DFT results

•Si≡O3 defect near the interface of SiO2 on Si-strained Si0.75Ge0.25(001), 3.6 Å into the amorphous SiO2 from interface 2, total charge 0, reaction: Si• + HCl → Si-Cl + H; RPBE (remark: one path at one site in one model; the released atom ends up bonded, not free; an end point may not be fully relaxed; the path dips below its start; not checked against measurements); initial-state energy, EIS, with the lone neutral dangling bond and HCl in the gas phase as the energy zero: 0.16 eV